## vanadium diselenide (VSe2) (space group R3m)
rVV10 results
net magnetization: 0.31 Bohr magnetons per atom

## MnGaAl (space group P42/mmc)
HSE12s results
net magnetization: 1.18 Bohr magnetons per atom

## monoclinic wolframite-type copper tungstate (space group P2/c)
HSE06 results
remark: not the ground state
net magnetization: 0.17 Bohr magnetons per atom

## CuSnF6 (space group P-1), -4.5% strain along the [010] axis, no transverse cell relaxation
r²SCAN+rVV10 results
net magnetization: 0.12 Bohr magnetons per atom

## Fe2Co (space group I4/mmm), pressurized to 8 GPa
HSE06 results
net magnetization: 2.58 Bohr magnetons per atom

## Sr2IrRuFe2Sn4 (space group C222), lattice fixed to that of Sr2IrRuFe2Ge4
HSEsol results
net magnetization: 0.57 Bohr magnetons per atom

## RhNiCu2 (space group Fm-3m), lattice fixed to that of RhNiZn2
PBEsol results
net magnetization: 0.32 Bohr magnetons per atom

## TiCuAl (space group Imma)
PBEsol results
net magnetization: 0.29 Bohr magnetons per atom

## MnFeInGa (space group Pmmm)
LAK results
net magnetization: 1.51 Bohr magnetons per atom

## CsDyS2 (space group P63/mmc)
r2SCAN results
net magnetization: 1.25 Bohr magnetons per atom

## MnRh (space group Pm-3m), +1.6% biaxial strain in the (110) plane
r²SCAN+rVV10 results
net magnetization: 2.08 Bohr magnetons per atom

## Ba2RuTlO6 (space group Fm-3m)
HSE06 results
remark: not the ground state
net magnetization: 0.30 Bohr magnetons per atom

## η-manganese(II) nitride, biaxially strained by -1.5% in the (001) plane
r²SCAN+rVV10 results
net magnetization: 0.00 Bohr magnetons per atom

## FeNiP (space group P-62m)
LDA+SOC results
net magnetization: 0.40 Bohr magnetons per atom

## NiGaO3 (space group P63/mmc), biaxially strained by -1% in the (11-20) plane
PBEsol results
net magnetization: 0.20 Bohr magnetons per atom

## Sr2CrNbO6 (space group C2/m), +3% uniaxial strain along [010]
r²SCAN+rVV10 results
remark: not the ground state
net magnetization: 0.30 Bohr magnetons per atom

## TaRhPtMn (space group I-4m2)
PBEsol results
net magnetization: 0.00 Bohr magnetons per atom

## Ca2IrNiO6 (space group I4/m)
HSE06 results
remark: doubtful: the run may have ended in a false, metastable or unconverged electronic or spin state
net magnetization: 0.30 Bohr magnetons per atom

## MoNiAl (space group P-6m2)
LDA (VWN) results
remark: doubtful
net magnetization: 0.00 Bohr magnetons per atom

## PrAuPb (space group P63mc)
LDA (VWN) results
net magnetization: 0.71 Bohr magnetons per atom

## MgMnPt2 (space group Pmmm), pressurized to 1.5 GPa
TASK results
net magnetization: 0.00 Bohr magnetons per atom

## L12 FePd3 (space group Pm-3m)
HSEsol results
net magnetization: 1.15 Bohr magnetons per atom
experiment: saturation moment per atom = 1 μB (Cu3Au type, approximate value)

## V3S4Se2 (space group P3m1), lattice fixed to that of Sn3S4Se2
rVV10 results
net magnetization: 0.37 Bohr magnetons per atom

## TiAu2 (space group I4/mmm)
TM results
net magnetization: 0.14 Bohr magnetons per atom